Computed values

Q: What does HSE06 hybrid DFT give for Fe on Hf's site in HfZrO4 (space group Pc) (polar orthorhombic phase, Hf and Zr in alternate (001) planes, charge +1, spin 5/2, about C1 symmetry, nucleus: O with 2 Hf at 2.02 to 2.21 Å and 1 Zr at 2.16 Å, 4.0 Å from the atom with the most spin) (remark: a lower, rearranged state exists)?
A: The l = 1 component of the spin population in the atom's PAW sphere is 0.065 electrons.

Q: What does RPBE//rev-vdW-DF2 give for the dissociation of adsorbed H₂ into 2 H adatoms on Ir(211) with CH₂CHCH₂ preadsorbed at 1.8 nm⁻² (1.09 nm² cell) (remark: not checked against measurements; it may split as it lands)?
A: The ΔE of reaction with adsorbates at infinite separation is -1.21 eV.

Task: estimate the r2SCAN meta-GGA result for an O atom (bonded to 4 In; 2.93 Å from the defect) at an O vacancy holding one H (charge +1; as H on metal; the missing O was bonded to 4 In; nearest metals In at 2.1 Å, In at 2.1 Å, In at 2.5 Å, In at 2.9 Å and Zn at 3.7 Å) in amorphous In-Ga-Zn oxide (In:Ga:Zn = 10:1:1) (remark: not checked against measurements; a learned potential made the glass; without the cell's charged background, about 0.2 eV higher per unit of positive charge; with the core hole its sign may differ).
Answer: initial-state O 1s core-level binding energy shift relative to the O average in the defect-free film -0.34 eV and change in the atom's initial-state O 1s binding energy on introducing the defect 0.14 eV

Q: What does optB88-vdW//rev-vdW-DF2 give for the Cu(dmap)2* to Cu(CH₃N(CH₃)CH₂CH(CH₂)O)(dmap)* + H* step on Al-terminated θ-CuAl₂(001) at a C₂H₅ precoverage of 5.5 per nm² (1.83 nm² cell, dmap: 1-dimethylamino-2-propoxide) (remark: the same calculation in rev-vdW-DF2 missed its lab check on clean surfaces' barriers; the surface itself rearranges; the layer rearranges into a higher form than its reference, and a lower one may exist; an adsorbed state may be short-lived; it may split as it lands)?
A: The energy barrier for the surface reaction from the adsorbed initial state is 1.48 eV.

Task: estimate the HSE06-D3(BJ)//r2SCAN+rVV10 result for the reaction BCl3 → BCl2* + Cl* (dissociative adsorption) on bare wurtzite ZnO(10-10) (1.34 nm² cell).
Answer: calculated thin-slab band gap with surface states for the starting surface 2.51 eV, E_HOMO (slab, vs. vacuum, before reaction) -6.72 eV, pre-reaction slab LUMO (vs. vacuum) -4.21 eV, calculated E_gap (thin slab, incl. surface states, TS) 2.56 eV and calculated thin-slab band gap including surface states with the products adsorbed 2.55 eV

Task: estimate the r2SCAN meta-GGA result for an O atom (bonded to 4 Ga; 2.71 Å from the defect) at an O vacancy (charge 0; the missing O was bonded to 1 In and 2 Ga; nearest metals Ga at 1.6 Å, In at 1.7 Å, Ga at 1.9 Å, Ga at 3.0 Å and Ga at 3.4 Å) in amorphous InGaO_x (In/Ga = 1/2) (remark: such values missed their lab check; a learned potential made the glass; the sign means little, as η is near 1).
Answer: C_Q(¹⁷O) -2.52 MHz and asymmetry ηQ of the quadrupole coupling tensor 0.96

Task: estimate the r2SCAN meta-GGA result for a Cu-on-Ga substitution in zinc-blende GaSb (space group F4̄3m) (in its lowest form at each charge) (remark: not checked against measurements).
Answer: elastic dipole P at charge -2, Fermi level at the valence band maximum, with Pij = P δij (positive for expansion of the host) -2.8 eV

Task: estimate the PBE0-D3(BJ)/SMD//B3LYP-D4 result for the breaking of the Si-O bond in a cluster model of SiO₂, SiF₃-OSi(OH)₃, on reaction with HF in the aqueous phase (no further explicit waters, etchant at 1 mol/L, associative path) (remark: this method missed its lab check; the change with temperature is unreliable).
Answer: decadic logarithm of the Eyring–Polanyi rate per bond in s⁻¹ at 80 °C with etchant at 1 mol dm⁻³ -3.0

Task: estimate the TASK on r2SCAN+rVV10 geometries result for γ-InSe (R3m) with 2 at.% of the In sublattice occupied by Ge (3.4×10^20 cm^-3) (bulk layered crystal, periodic array of neutral dopants, site beside 3 Se and 1 In (in its layer's upper half, along z), at the undoped r2SCAN+rVV10 lattice, site symmetry 3m, no spin-orbit coupling) (remark: not checked against measurements; another form is close in energy, and other methods may prefer it; one dopant per cell can't show mixed charge states).
Answer: host-band free-carrier count per dopant 0.00

Task: estimate the r2SCAN meta-GGA result for interstitial Re diffusion in ZrSi₂ (space group Cmcm) (axes c < a < b) (remark: not checked against measurements).
Answer: in-plane migration barrier, (010) plane 3.85 eV, upper limit on the migration energy for diffusion in all three dimensions 6.30 eV and formation energy of the highest transition state for Re migration, referenced to bulk Re 4.31 eV

Q: What does RPBE give for a Si dangling bond with three O back-bonds near the nitrided SiO₂/Si₀.₇₅Ge₀.₂₅(110) interface, with the Si₀.₇₅Ge₀.₂₅ strained to Si (6.1 Å into the amorphous SiO2 from interface 1, total charge 0, reaction: Si• + H2O → Si-OH + H) (remark: one path at one site in one model; the bonds that change differ from those named; only one step of a longer route, starting from an intermediate; the products have a lower arrangement; not checked against measurements)?
A: The final-state energy relative to the isolated neutral dangling bond and gas-phase H₂O is 0.03 eV.

Q: What does r2SCAN-D4//ωB97X-D3(BJ) give for Rh(Me-amd)(CO)₂(g) + Br(g) → Rh(CH₃NC(CH₂)NCH₃)(CO)₂(g) + HBr(g) (Me-amd: N,N'-dimethylacetamidinate) (remark: the same calculation in ωB97M-V missed its lab check on activation energies; the saddle lies below the separated products)?
A: The enthalpy of the doublet transition state relative to the separated reactants at 298 K is -2.3 kJ mol⁻¹.

Q: What does r2SCAN+rVV10//rev-vdW-DF2 give for the reaction Si3H8* → SiH3SiH2SiH2* + H* on Si-terminated IrSi(011) (axes b < a < c) precovered with 8.9 Cl per nm² (1.57 nm² cell) (remark: the same calculation in rev-vdW-DF2 missed its lab check on clean surfaces' barriers; the saddle has no imaginary mode on a rigid slab; DFT didn't follow the whole path)?
A: The energy barrier for the surface reaction from the adsorbed initial state is 0.28 eV and the reverse activation barrier from the separately adsorbed products is 2.06 eV.

Q: What does ωB97M-V/SMD//B3LYP-D4 with 12 explicit outer waters give for the aqueous equilibrium [Au(SO4)(H2O)]⁻ + SO4²⁻ ⇌ [Au(SO4)2]³⁻ + H2O (ligand, in any protonation state: sulfate) (remark: this method missed its lab check; the method's mean absolute error on like measurements is 2.5 log units)?
A: The log10 of the stability constant at 25 °C is -3.5 and the standard free energy of reaction (ΔG°_r, 25 °C) is 20.1 kJ mol⁻¹.

Task: estimate the LAK on r2SCAN geometries result for a Zn atom (bonded to 3 O and 1 H; to 4 O without the defect; 1.89 Å from the defect) at an O vacancy holding two H (charge +2; as one H on metal and a hydroxyl; the missing O was bonded to 4 Zn; nearest metals Zn at 1.7 Å, Zn at 2.0 Å, Zn at 2.2 Å, Zn at 2.6 Å and In at 3.1 Å) in amorphous In-Zn oxide (In:Zn = 1:5) (remark: such values missed their lab check; a learned potential made the glass; includes a lasting rearrangement of the glass).
Answer: ⁶⁷Zn quadrupolar coupling constant C_Q 27.6 MHz

Q: What does LC-ωPBE-D3(BJ)/SMD//B3LYP-D4 give for the cleavage of the Si–Si bond in the Si cluster model Si(SiH₃)F₂-SiH₃ by aqueous F⁻ (1 further explicit water, etchant at 1 mol/L, associative path) (remark: this method missed its lab check; rough, as its top isn't a saddle; with so few waters the barrier may be far off)?
A: The free energy of activation ΔG_act (25 °C, max. rise from reactants or any prior minimum) is 82.9 kJ mol⁻¹ and the decadic logarithm of the Eyring–Polanyi rate per bond in s⁻¹ at 25 °C with etchant at 1 mol dm⁻³ is -1.7.

Q: What does DD-r2SCAN give for Hf on Y's site next to Si on Y's site in cubic Y2O3 (space group Ia-3) (in its lowest form at each charge) (remark: the pair may not be bound; its two charges lie on unlike sites or axes; not checked against measurements)?
A: The (0/2+) defect level above the top of the valence band is 5.16 eV, the ∂(ε(+2/0) − E_VBM)/∂P is 30 meV/GPa and the pressure coefficient of the depth of the (+2/0) charge transition level below the conduction band edge is -1 meV/GPa.

Task: estimate the r2SCAN+rVV10 result for one HF molecule in vitreous GeSe₂ (at one cell's bottleneck, in a ring of 10 Ge and 10 Se atoms, centred 2.55 Å from the nearest atom of the undisturbed glass, closest contact H to Se 2.11 Å) (remark: a learned potential made the glass).
Answer: hop length 4.2 Å, maximum host-atom displacement between the endpoints of the migration step 0.6 Å, energy barrier for that single jump from its higher-energy side at coarser settings 0.15 eV and single-hop migration barrier from the deeper site (coarser settings) 0.31 eV

Q: What does r2SCAN+rVV10 give for V adatom/4H-SiC(0001):H (one H on each outermost Si) (remark: this method missed its lab check on barriers)?
A: The lowest hopping diffusion barrier is 0.147 eV.

Task: estimate the transition-state theory with Eckart tunneling on ωB97M-V//ωB97X-D3(BJ) result for the gas-phase abstraction Ti(CH3)2Cp2 + NH2 → Ti(CH2)(CH3)Cp2 + NH3 (remark: not checked against measurements).
Answer: base-10 logarithm of the high-pressure-limit probability of reaction per collision at 100 °C -6.3, base-10 logarithm of the high-pressure-limit probability of reaction per collision at 200 °C -5.9, base-10 logarithm of the high-pressure-limit probability of reaction per collision at 300 °C -5.6 and base-10 logarithm of the high-pressure-limit probability of reaction per collision at 400 °C -5.4

Q: What does HSE06 hybrid DFT give for a Mn-on-La substitution in A-La₂O₃ (charge +1, spin 3/2, about Cs symmetry, nucleus: La with 7 O at 2.32 to 2.71 Å, 3.36 Å from the atom with the most spin, mean of 3 alike) (remark: hardly checked against measurements for such a metal; this charge is never the stable one; the isotropic part lacks core polarization)?
A: The ¹³⁹La isotropic hyperfine coupling constant is 14.4 MHz and the lanthanum-139 axial hyperfine parameter b (with A∥ = a + 2b) is 1.32 MHz.

Task: estimate the r2SCAN-D4/SMD//B3LYP-D4 result for the aqueous oxidation of the Si-H bond of Si-H at a corner of a ten-atom cage cut from silicon and capped with H, as on a (111) face (a cluster model of silicon) by H2O2 with HCl (3 further explicit waters, etchant at 1 mol/L, its parts already together, one-step oxidation) (remark: this method missed its lab check; the change with temperature is unreliable; B3LYP-D4 and ωB97M-V disagree, so the saddle may be misplaced).
Answer: per-bond log10 TST rate (rate in s⁻¹) for 1 M preassociated etchant at T = 80 °C -0.5

Task: estimate the PBE0-D3(BJ)/SMD//B3LYP-D4 result for the Si–N bond-breaking reaction of the SiCN model cluster Si(CH₂SiH₃)(OH)₂-NHSiH₃ with HF and H₃PO₄ in water (3 further explicit waters, etchant at 1 mol/L, its parts already together, associative path) (remark: this method missed its lab check).
Answer: Gibbs energy change ΔG for forming the prereaction complex from the separated reactants at 25 °C 15.5 kJ mol⁻¹, G_rel of the Si–F bond-forming, H-transfer transition state TS1 (25 °C, zero at separated reactants) 45.2 kJ mol⁻¹, Gibbs energy of the addition intermediate at 25 °C measured from the isolated reactants -6.0 kJ mol⁻¹, G_rel(TS2) at 25 °C (Si–N bond rupture, isolated reactants = 0) 1.7 kJ mol⁻¹ and G(product complex) − G(separated reactants) at 25 °C -59.7 kJ mol⁻¹

Q: What does spin-polarized r2SCAN+rVV10 on geometries relaxed without spin give for an MFM capacitor at V = 0 (film: Pca21 ZrO₂ (001), both electrodes: VN (111) with N termination) (8 cation planes thick, rock-salt VN strained to fit the film, abrupt single-domain model, polarization counted from cubic fluorite) (remark: the same calculation in r2SCAN+rVV10 missed its lab check; the electrode is strained by up to 5.0%; an electrode reconstructed; includes any change in the interface's bonding)?
A: The change in electron Schottky barrier height on polarization reversal (P away from minus toward the electrode) is -0.89 eV.